We ran DFT-HSE06 on S substituting for Sb in Sc4AsSbBi2 [P2/m] (1 in 4) (remark: doubtful: it includes the strain energy of another functional's geometry) and found that its ΔE_sub is -1.57 eV.
We ran MACE-MPA-0 (machine-learned potential) on monoclinic Sc9Hf6As2N10 [Cm] (dopants on nearby sites) and found that its energy of the pair relative to the two isolated defects is -1.421 eV.